Calculated properties

With r2SCAN+rVV10 with HSE06 band edges, we obtain for BaO(001) with a Pb(111) overlayer an n-type Schottky barrier height of 1.43 eV. With HSE06, we obtain for Ni in place of Pt at the interface of PtSi(001) on Si(001) (0.84×10¹⁴ per cm²) (remark: another sort of site lies lower; an idealized interface; the same calculation in r2SCAN failed its lab check) an n-type Schottky barrier height of 0.99 eV and a Schottky barrier height to p-type material, φBp of 0.16 eV. With r2SCAN+rVV10 with HSE06 band edges, we obtain for Ta(110) on ZnGa2O4(001) (spinel structure) an n-type Schottky barrier height of 0.59 eV. With r2SCAN with hybrid band edges, we obtain for the 3C-SiC–a-Al0.8Zr0.2O1.6 interface (remark: a learned potential made the glass; this method failed its lab check) a barrier height for electrons going from the semiconductor to the insulator of 2.223 eV and a barrier height for holes going from the semiconductor to the insulator of 2.474 eV. Calculations on fcc Ni(110)/cubic AlSb(110) with r2SCAN+rVV10 with HSE06 band edges (remark: this method failed a lab check: a barrier's change between two metals on one substrate) yield an n-type Schottky barrier height of 1.00 eV and a p-type Schottky barrier height of 0.55 eV. Calculations on CuGa2 on AlSb(001) with r2SCAN with HSE06 band edges (remark: this method failed its lab check) yield an n-type Schottky barrier height of 0.99 eV and a p-type Schottky barrier height of 0.58 eV. Calculations on FeSi-type PdGa(110)/chalcopyrite CuInTe2(110) with r2SCAN+rVV10 with HSE06 band edges (remark: this method failed a lab check: a barrier's change between two metals on one substrate) yield an n-type Schottky barrier height of 0.37 eV and a p-type Schottky barrier height of 0.46 eV. With r2SCAN with HSE06 band edges, we obtain for Ru2Si on Si(111) (remark: this method failed its lab check) an n-type Schottky barrier height of 0.66 eV and a p-type Schottky barrier height of 0.46 eV. Calculations on Pt2Te3/4H-SiC(0001) with r2SCAN with HSE06 band edges (remark: this method failed its lab check) yield an n-type Schottky barrier height of 0.92 eV and a p-type Schottky barrier height of 2.21 eV. With r2SCAN+rVV10 with HSE06 band edges, we obtain for Fm-3m NdTe(100) on P41212 SiO2(001) (remark: this method failed a lab check: a barrier's change between two metals on one substrate; 4f levels left out) an n-type Schottky barrier height of 1.61 eV and a p-type Schottky barrier height of 5.95 eV. Calculations on CoSi2/GaSb(110) with r2SCAN with HSE06 band edges (remark: this method failed a lab check: a barrier's change between two contacts on one III–V crystal; this method failed a lab check: a barrier's change between two nitrides or other such compounds on Si or Ge) yield an n-type Schottky barrier height of 0.36 eV and a p-type Schottky barrier height of 0.17 eV. With HSE06, we obtain for F as an interstitial at the interface of Y3Si5(0001) on Si(111) (1.3×10¹⁴ per cm²) (remark: an idealized interface; the same calculation in r2SCAN failed its lab check) an n-type Schottky barrier height of 0.18 eV and a Schottky barrier height to p-type material, φBp of 0.97 eV.